Computed values

r²SCAN on HSE06 geometries run on hafnium silicate (I4₁/amd), boron–nitrogen complex (B(Si)–N(O)), q = +3, S = 1/2, approximately C1 symmetry finished: net spin on all the B atoms = 0.00 electrons, net spin on all the Hf atoms = 0.03 electrons, net spin on all the N atoms = 0.70 electrons, net spin on all the O atoms = 0.27 electrons, net spin on all the Si atoms = 0.00 electrons